Calculated properties

| compound | symmetry | method | remark | energy of mixing from ZrIrCuAl and ZrIrCuGa in the F-43m structure [meV/atom] |
|---|---|---|---|---|
| ordered ZrIrCuAl0.5Ga0.5 | P-4m2 | MACE-MPA-0 (machine-learned potential) | doubtful: this method may have relaxed the cell to another structure than the given one | -5.713 |